At the HSE06-D3(BJ)//r2SCAN+rVV10 level, the reaction PCl3(g) → PCl2* + Cl* (dissociative adsorption) at the two atoms of one dimer (bare Si and bare Si) on otherwise Cl-terminated Si(001)-(2×1) (calculated in a cell of 2.36 square nanometers) (remark: r2SCAN+rVV10 missed its lab check on barriers) shows an activation energy from the adsorbed state of 0.25 eV, a ΔE‡ relative to separated reactants of -0.85 eV, a reverse barrier of 2.12 eV and an overall barrier E<sub>b</sub> (biggest climb from any state to a downstream state in the energy diagram) of 0.25 eV.

At the HSE06-D3(BJ)//r2SCAN+rVV10 level, the etch step (*O)SiF3 + MeOH(g) → *OH + SiF3(OCH3)(g) (MeOH breaking the last Si-O back bond; once the site has reacted with 2 HF) on a-SiO<sub>2</sub> surface with OH coverage of 4.1 nm⁻² (reacting Si initially has nearest neighbors F at 1.56, 1.57 and 1.57 Å and O at 1.60 Å and loses its bond to the one at 1.60 Å, 1.45 nm² cell) (remark: r2SCAN+rVV10 missed its lab check on barriers; one patch of a glass that a learned potential made; one site of one small amorphous model; the surface is metastable, as it has a lower form) shows an activation energy from the adsorbed state of 1.21 eV, an E(TS) − E(separated reactants) of 0.56 eV and a reverse barrier height measured from the adsorbed product state of 0.89 eV.